Calculated properties

Crystal, Space group, Method, Theoretical VBM–CBM gap [eV]
La2ZnPdO6, P21/c, HSE, 3.03